Calculated properties

[rVV10] SnHfSr₂O₆ (Fm-3m, cubic) (remark: doubtful): hole effective mass mh* harmonically averaged over directions = 1.182 m_e